We ran HSE06 hybrid DFT on Pb substituting for In (next to 2 P and 2 Sb) in In4P3Sb [Pmm2] (1 in 16) (remark: doubtful: it includes the strain energy of another functional's geometry) and found that its substitution energy is 1.52 eV.
When the N$_\text{O}$ defect (site 1 of 3) in Y$_{3}$O$_{4}$Cl [Cmcm] (site fraction 1/16) is calculated with r2SCAN meta-GGA, the substitution energy is 5.69 eV.
We ran SCAN+rVV10 on Sn substituting for Bi in BiSb5Te9 [P3m1] (1 in 4) (remark: doubtful: it includes the strain energy of another functional's geometry) and found that its substitution energy is 0.00 eV.
When the Li$_\text{Ga}$ defect in Mg$_{6}$ZnGa [I4/mmm] (site fraction 1/5) is calculated with r2SCAN-L (remark: doubtful: it includes the strain energy of another functional's geometry), the substitution energy is -0.08 eV.
We ran DFT (PBEsol) on the Al$_\text{Zn}$ defect in Rb$_{2}$ZnGeSe$_{4}$ [I$\bar{4}$2m] (site fraction 1/4) and found that its substitution energy is 0.02 eV.
When vanadium substituting for Ti in Ti$_{2}$CAs [R$\bar{3}$m] (site fraction 1/14) is calculated with MACE-MPA-0 (machine-learned potential), the substitution energy is 0.53 eV.
When the Cl$_\text{S}$ defect (next to 3 Cr and 1 Mg) in Mg$_{2}$InCr$_{3}$S$_{8}$ [R$\bar{3}$m] (site fraction 1/16) is calculated with TM (remark: not the ground state; doubtful: it includes the strain energy of another functional's geometry), the substitution energy is 0.33 eV.
We ran r2SCAN meta-GGA on the Cu$_\text{Au}$ defect in Hf$_{3}$Au$_{2}$Al [Fd$\bar{3}$m] (site fraction 1/8) and found that its substitution energy is 0.52 eV.
We ran PET-OMAD-S (machine-learned potential) on the Zn$_\text{Mg}$ defect in MgHg$_{2}$Te$_{3}$ [Imm2] (site fraction 1/5) and found that its substitution energy is 0.81 eV.
When the As$_\text{S}$ defect (site 1 of 6) in NbWMoS$_{6}$ [P3m1] (site fraction 1/24) is calculated with rVV10, the substitution energy is 2.24 eV.
When the Pb$_\text{Ge}$ defect in Sc$_{3}$NiGa$_{3}$Ge$_{2}$ [P31m] (site fraction 1/6) is calculated with PET-OMat-S (machine-learned potential), the substitution energy is 1.52 eV.
When the I$_\text{Se}$ defect in MgAl$_{2}$Se$_{4}$ [I$\bar{4}$] (site fraction 1/20) is calculated with optB88-vdW (remark: doubtful: it includes the strain energy of another functional's geometry), the substitution energy is 2.13 eV.